{"compound": "Nb2Au", "space_group": "P4/nmm, #129", "system": "(1 0 0) facet, 5.0 Å thin film", "method": "r2SCAN", "density of states N(E) averaged over approximately EF ± 0.2 eV [states/eV per atom]": 0.713}
{"compound": "InAl2P3", "space_group": "C2/m, #12", "method": "r2SCAN", "heat of formation [eV per atom]": -0.4}
{"compound": "ZrTiAs2", "space_group": "P6_3mc, #186", "system": "manganese on the titanium site (Mn_Ti), 1 in every 8 substituted", "method": "r2SCAN", "lattice parameter a [angstrom]": 3.751, "c [angstrom]": 12.45, "average of the 6 shortest interatomic distances from the doping site [angstrom]": 2.618, "ΔV/V (per-atom volumes) [%]": 0.456}
{"compound": "CrCuMn2O4F4", "space_group": "Immm, #71", "method": "rVV10", "remark": "doubtful: the cell isn't fully relaxed", "net spin moment [μ_B/atom]": 0.8}